DFT results

Q: What does hybrid DFT (HSE06) give for calcium fluorotitanate (space group Fm-3m)?
A: The unit-cell edge length a is 8.265 Å, the ρ is 2.376 g/cc and the mean nearest-neighbor separation is 1.918 Å.